{"compound": "TiB/Ga2AsSb (110) contact", "method": "r²SCAN with HSE06 band edges", "remark": "this method failed its lab check", "ΦBn [eV]": 0.20, "ΦBp [eV]": 0.21}
{"compound": "Bi (0001) on top of rutile-structured SnO2 (110)", "method": "r²SCAN+rVV10", "remark": "this method failed a lab check: a work of adhesion's change between two substrates", "work of separation [J/m^2]": 0.69, "work of adhesion Wad (at most 2γ_metal) [J/m^2]": 0.62, "θc [degrees]": 0}
{"compound": "rhombohedral Sb (0001)/cubic SiGe (110) junction", "method": "r²SCAN+rVV10", "remark": "this method failed a lab check: work of separation", "work of separation [J/m^2]": 0.86}
{"compound": "crystalline Ti3Al/amorphous ZrO2 gate stack, with 2 O/nm² at the interface", "method": "r²SCAN", "remark": "a learned potential made the glass", "metal work function after separation from the dielectric [eV]": 4.152, "unrelaxed work of separation [J/m^2]": 4.532}
{"compound": "Li as an interstitial at the interface of GaAs on Ge(110)", "system": "1.46×10¹⁴ per cm²", "method": "HSE", "solute segregation energy ΔE_seg referenced to a bulk-like site in Ge [eV]": -0.01, "energy to transfer the dopant from the GaAs interior to the interface [eV]": -0.10, "site energy inside GaAs with respect to that inside Ge [eV]": 0.09}
{"compound": "Pm-3m BaNbO3(100) on Pbam PbZrO3(001)", "method": "r²SCAN+rVV10", "shortest interatomic distance across the interface [angstrom]": 2.10, "interface dipole (ID) [eV]": -0.15}
{"compound": "cubic AlAs (110)/cubic SrTiO3 (110) heterojunction", "method": "r²SCAN+rVV10 with HSE06 band edges", "Ev(AlAs) - Ev(SrTiO3) [eV]": 3.17, "Ec(AlAs) - Ec(SrTiO3) [eV]": 1.81}
{"compound": "amorphous P0.8Y0.2O2.3 on 3C-SiC", "method": "r²SCAN with hybrid band edges", "remark": "a learned potential made the glass; this method failed its lab check", "Ec(P0.8Y0.2O2.3) - Ec(3C-SiC) [eV]": 3.968, "Ev(3C-SiC) - Ev(P0.8Y0.2O2.3) [eV]": 3.085}
{"compound": "orthorhombic ScAlN2 (010)/fcc Rh (100) junction", "method": "r²SCAN+rVV10", "remark": "this method missed its lab check", "out-of-plane ε∞ of the film": 5.24}
{"compound": "CaRu/amorphous HfO2 gate stack", "method": "r²SCAN", "remark": "a learned potential made the glass; this method failed a lab check: effective work function on HfO₂", "gate electrode EWF [eV]": 3.317}
{"compound": "amorphous Mg0.6B0.4O1.2/GaN interface", "method": "dielectric-dependent PBE0", "remark": "a learned potential made the glass", "computed gate dielectric bandgap [eV]": 7.501}
{"compound": "substitutional Se on Ge or Si sites at the Si0.75Ge0.25/Si(110) interface", "system": "at a coverage of 1.19 × 10¹⁴ atoms cm⁻²", "method": "r²SCAN", "remark": "the alloy is an ordered stand-in", "solute segregation energy ΔE_seg referenced to a bulk-like site in Si [eV]": -0.06, "energy to transfer the dopant from the Si0.75Ge0.25 interior to the interface [eV]": 0.02, "site energy inside Si0.75Ge0.25 with respect to that inside Si [eV]": -0.08}
{"compound": "Mg2La/Cd2SeTe (001) contact", "method": "r²SCAN", "areal energy density of the interface [J/m^2]": -2.10}
{"compound": "cubic LaRu2 (110)/cubic AlP (110) junction", "method": "r²SCAN+rVV10", "remark": "this method failed a lab check: work of separation", "work of separation [J/m^2]": 2.45}
{"compound": "tetragonal Si3Ge (112) [diamond structure (110)]/tetragonal ZnGeAs2 (110) heterojunction", "method": "HSE", "remark": "not checked against measurements", "Ev(Si3Ge) - Ev(ZnGeAs2) [eV]": -0.05, "Ec(Si3Ge) - Ec(ZnGeAs2) [eV]": -0.25}
{"compound": "amorphous Er0.9Si0.1O1.13N0.28/GaN interface", "method": "r²SCAN with hybrid band edges", "remark": "a learned potential made the glass; 4f levels left out", "Ev(GaN) - Ev(Er0.9Si0.1O1.13N0.28) [eV]": -0.693}